Calculated properties

compound & system & functional & Mo 3d5/2 binding energy (referenced to the Fermi level, calibrated to one measured line) [eV] & Mo 3d5/2 CLS relative to the substrate component [eV] \\
\hline
bare Mo(110) slab & surface Mo atom (bonded to 10 Mo, and to Cl of the adsorbate; level with the adsorbate-free surface's top heavy atom; one of 3 alike) beside adsorbed atomic Cl, adsorbed at an areal density of 0.89/nm² & RPBE ΔSCF on r2SCAN+rVV10 geometries & 227.72 & -0.17 \\